{"compound": "baddeleyite-type hafnia", "system": "Re substituting for Hf, net spin moment: 2 μB for charge -1, 3 μB for charge -2", "method": "HSE06 hybrid DFT", "remark": "a lower electronic state was found; one charge is never the lowest (negative U); the spin is unsure; the host also self-traps holes; such energies were too low in their lab check", "photon energy of vertical emission on hole capture at charge -2, if radiative [eV]": 2.83}